DFT results

Q: What does rSCAN give for monoclinic MgCd3Hg3S7 (space group Cm, no. 8) (remark: doubtful: it includes the strain energy of another functional's geometry)?
A: The formation energy is -0.66 eV per atom.

Q: What does DFT (PBEsol) give for triclinic ordered Sr2Si0.75Ge0.25O4 (space group P1, no. 1)?
A: The formation energy is -2.98 eV per atom.

Q: What does rev-vdW-DF2 give for tetragonal Sc3Au2Cu (space group P4/mmm, no. 123) (remark: doubtful: it includes the strain energy of another functional's geometry)?
A: The formation energy is -0.66 eV per atom.

Task: estimate the vdW-DF result for ZrPdSn (space group P63/mmc) (remark: doubtful: it includes the strain energy of another functional's geometry).
Answer: formation energy -0.52 eV per atom

Task: estimate the DFT (PBEsol) result for monoclinic Li3Lu3Se5S (space group Cm, no. 8).
Answer: formation energy -1.70 eV per atom

Task: estimate the DFT (PBEsol) result for rhombohedral ordered K0.8Na0.2At (space group R-3m, no. 166).
Answer: formation energy -1.38 eV per atom

Q: What does LAK give for orthorhombic tellurium(IV) oxide (TeO2) (space group Ima2, no. 46) (remark: doubtful: it includes the strain energy of another functional's geometry)?
A: The formation energy is -1.16 eV per atom.
In experiments on TeO2 (P41212), the formation enthalpy is -322.6 kJ/mol (298 K).

Q: What does DFT (LDA) give for Ni2ZnAl2 (space group P4/mbm) (remark: doubtful: it includes the strain energy of another functional's geometry)?
A: The formation energy is -0.48 eV per atom.

Task: estimate the DFT (r2SCAN) result for BaCuCrTe3 (space group P21/m).
Answer: formation energy -0.89 eV per atom

Q: What does MS-B86bl give for SrNi2Ge (space group R-3m) (remark: doubtful: it includes the strain energy of another functional's geometry)?
A: The formation energy is -0.40 eV per atom.

Task: estimate the hybrid DFT (HSE06) result for orthorhombic Au4Ag3 (space group Immm, no. 71) (remark: doubtful: it includes the strain energy of another functional's geometry).
Answer: formation energy -0.05 eV per atom

Q: What does hybrid DFT (HSE06) give for orthorhombic Ir4Cu3Pd (space group C222, no. 21)?
A: The formation energy is 0.16 eV per atom.

Task: estimate the DFT (LDA) result for NbPd2 (space group I4/mmm) (remark: doubtful: it includes the strain energy of another functional's geometry).
Answer: formation energy -0.40 eV per atom

Task: estimate the DFT (LDA) result for monoclinic SnHfSi2O7 (space group C2, no. 5) (remark: doubtful: it includes the strain energy of another functional's geometry).
Answer: formation energy -3.05 eV per atom

Q: What does hybrid DFT (HSE06) give for monoclinic ordered Ta0.5Nb2.5B4 (space group C2, no. 5)?
A: The formation energy is -0.91 eV per atom.

Q: What does PET-OMAD-S (machine-learned potential) give for tetragonal Rh2Ag3AuZn6 (space group I4mm, no. 107)?
A: The formation energy is -0.25 eV per atom.

Task: estimate the r²SCAN+rVV10 result for Sn3ZnO4 (space group Pm).
Answer: formation energy -1.33 eV per atom

Task: estimate the DFT (r2SCAN) result for rhombohedral Y2Ni2Se (space group R-3m, no. 166).
Answer: formation energy -1.08 eV per atom

Q: What does hybrid DFT (HSE06) give for tetragonal ordered La2Cu4GeSb2.5P0.5 (space group I-42m, no. 121)?
A: The formation energy is -0.69 eV per atom.

Q: What does DFT (r2SCAN) give for monoclinic ordered Zr1.5Ti0.5MoN3 (space group C2/m, no. 12)?
A: The formation energy is -1.19 eV per atom.

Task: estimate the hybrid DFT (HSE06) result for monoclinic SrGaTaO5 (space group C2/c, no. 15).
Answer: formation energy -2.83 eV per atom

Q: What does PET-OMat-S (machine-learned potential) give for orthorhombic FeNi3B2 (space group Fmm2, no. 42)?
A: The formation energy is -0.25 eV per atom.

Q: What does PET-OMat-S (machine-learned potential) give for monoclinic Ca2Ir2InSn3 (space group Cm, no. 8)?
A: The formation energy is -0.55 eV per atom.

Q: What does DFT (PBEsol) give for cubic Fr2ScInCl6 (space group Fm-3m, no. 225)?
A: The formation energy is -1.87 eV per atom.